First-principles data

Calculations on orthorhombic YSc<sub>2</sub>In<sub>2</sub>N<sub>5</sub> in Imm2, orthorhombic with DFT-r2SCAN yield a V/N of 13 Å3/atom.
With DFT-PBEsol, we obtain for YNiCu in P-6m2 a V/N of 17 Å3/atom.
With DFT-PBEsol, we obtain for orthorhombic W<sub>2</sub>Ta in Cmcm, orthorhombic a V/N of 16 Å3/atom.
With DFT-r2SCAN, we obtain for cubic Cs<sub>3</sub>TeH in Pm-3m, cubic a V/N of 41 Å3/atom.
With DFT-HSE06, we obtain for tetragonal GaAl<sub>4</sub>N<sub>2</sub>Sb<sub>3</sub> in I-4m2, tetragonal a V/N of 19 Å3/atom.
With DFT-r2SCAN, we obtain for tetragonal YScSb<sub>2</sub>O<sub>8</sub> in I-4m2, tetragonal a V/N of 14 Å3/atom.
With r2SCAN-L, we obtain for B2 IrAl (-1.5% [001] uniaxial strain) a V/N of 13 Å3/atom.
Calculations on tetragonal Zr<sub>2</sub>SiSb<sub>3</sub> in P-4m2, tetragonal with DFT-PBEsol yield a V/N of 21 Å3/atom.
With DFT-r2SCAN, we obtain for trigonal HgBe<sub>7</sub>S<sub>5</sub>Se<sub>3</sub> in P3m1, trigonal a V/N of 17 Å3/atom.
With r2SCAN+D3(BJ)-ATM+SOC, we obtain for rhombohedral MgScCu<sub>3</sub>Ag in R3m, rhombohedral a V/N of 15 Å3/atom.
With MS1, we obtain for trigonal InBNP in P3m1, trigonal (P = 5 GPa) a V/N of 13 Å3/atom.
Calculations on triclinic SrCaSb<sub>4</sub> in P-1, triclinic (ε<sub>biax</sub> = +1% in the (001) plane) with DFT-r2SCAN yield a V/N of 31 Å3/atom.
With HSE12s, we obtain for tetragonal Ta<sub>3</sub>NbMo<sub>2</sub> in P4/mmm, tetragonal a V/N of 17 Å3/atom.
With BEEF-vdW, we obtain for tetragonal InAlN<sub>2</sub> in I-42d, tetragonal (-0.5% [001] uniaxial strain) a V/N of 13 Å3/atom.
Calculations on monoclinic Ba<sub>2</sub>Ca<sub>2</sub>AgAu<sub>3</sub>Bi<sub>4</sub> in Cm, monoclinic with DFT-PBEsol yield a V/N of 28 Å3/atom.
With DFT-HSE06, we obtain for monoclinic Cd<sub>2</sub>Zn<sub>2</sub>STe<sub>2</sub>Se in Pm, monoclinic a V/N of 28 Å3/atom.
With DFT-PBEsol, we obtain for rhombohedral ReB<sub>3</sub> in R-3m, rhombohedral a V/N of 9 Å3/atom.
Calculations on cubic TaRu<sub>3</sub>B in Pm-3m, cubic with r2SCAN+rVV10 yield a V/N of 13 Å3/atom.
With PET-OMAD-S+D3(BJ) (machine-learned potential), we obtain for tetragonal CdZn<sub>2</sub>S<sub>2</sub>Se in I-4m2, tetragonal a V/N of 21 Å3/atom.
With DFT-HSE06, we obtain for La10CuAu in I4/mmm a V/N of 34 Å3/atom.
Calculations on tetragonal TaVCu<sub>6</sub>Zn<sub>4</sub> in I4/mmm, tetragonal (P = 15 GPa) with r2SCAN+SOC yield a V/N of 12 Å3/atom.
With DFT-r2SCAN, we obtain for trigonal In<sub>2</sub>Al<sub>2</sub>PAs<sub>3</sub> in P3m1, trigonal (ε<sub>biax</sub> = -1.2% in the (10-10) plane) a V/N of 25 Å3/atom.
With DFT-PBEsol, we obtain for MgZnGa in P63/mmc a V/N of 17 Å3/atom.
Calculations on chalcopyrite GaAlP<sub>2</sub> (ε<sub>biax</sub> = +3% in the (001) plane) with MACE-MPA-0 (machine-learned potential) yield a V/N of 21 Å3/atom.